Computed values

crystal	symmetry	method	remark	ΔE_f [eV/atom]	experiment
TaLi2SbO6	R-3	PBE	doubtful: it includes the strain energy of another functional's geometry	-2.1	-
HgPb2Se3	P-3m1	PET-OMat-S (machine-learned potential)	-	-0.2	-
Bi2TiFeO6	Amm2	PBE	-	-1.7	-
TiAgCo2	P-6m2	SCAN	doubtful: it includes the strain energy of another functional's geometry	0.2	-
InCoAu2Sn2	Immm	LDA	doubtful: it includes the strain energy of another functional's geometry	0.0	-
HfSnPb2O6	R3m	SevenNet-0 (machine-learned potential)	-	-2.0	-
Ag3SI	R3	r2SCAN+D4	-	-0.3	-
IrNi3Ge4	P21/m	PBE	-	-0.3	-
In3N2Sb	P3m1	PBE+D2	doubtful: it includes the strain energy of another functional's geometry	0.1	-
W2Se3Te	P3m1	r2SCAN+D3(BJ)	-	-0.5	-
SnAgAu2	P-6m2	PBEsol	-	0.0	-
ZnHg2PbTe4	Aem2	MACE-MPA-0 (machine-learned potential)	-	-0.2	-
ordered ReS1.5Se0.5	P3m1	PBEsol	doubtful: it includes the strain energy of another functional's geometry	-0.3	-
ThAs	Pm-3m	r2SCAN	-	-1.3	-
ZnSnSe2	Pm	BLYP	-	-0.6	-
MoNbSe2Te2	P-6m2	MACE-MPA-0 (machine-learned potential)	doubtful: it includes the strain energy of another functional's geometry	-0.6	-
SiCu3	Pm-3m	MACE-MPA-0 (machine-learned potential)	-	0.0	SiCu3 (phase not stated): formation enthalpy -13.6 kJ/mol
Cu6SnSb	Pmm2	r2SCAN	doubtful: it includes the strain energy of another functional's geometry	0.1	-
Cd8Eu6Mg15C	Fm-3m	PBE+U	-	-0.1	-
VHfSe4	P2_1/c	PBEsol	-	-0.8	-
SnSi2C3	Cm	PBE	-	0.2	-
Al2NiTi3Hf3	Amm2	PBE	-	-0.3	-
Sn6CuAu5	P-3m1	PBE	-	-0.2	-
CrRb2CsF7	P4/mbm	PBE+U	-	-3.0	-
ordered Zr0.5Hf0.5O2	P2_12_12	MS2	doubtful: it includes the strain energy of another functional's geometry	-3.7	-
ordered Hf0.25Zr0.75S2	P-43m	MACE-MPA-0 (machine-learned potential)	-	-1.3	-
ordered In0.5Ga0.5As	Cm	PBEsol	-	-0.2	-
MoTaN2	P-6m2	LDA	doubtful: it includes the strain energy of another functional's geometry	-1.1	-
Sb2Te2S	R3m	LDA	-	-0.2	-
Cd4MgZnSe2Te4	P3m1	PBE	doubtful: it includes the strain energy of another functional's geometry	-0.5	-
Ni3RuSi4	R3	r2SCAN	-	-0.5	-
Sr2ScTaO6	C2/c	r2SCAN+D3(BJ)	-	-3.6	-